Simulation summary

r²SCAN gives orthorhombic F₈HgLiMg₂ (space group Cmmm) a hole mass (along b) of 0.59 m_e, a hole mass (along a) of 19 m_e and a hole mass (along c) of 34 m_e.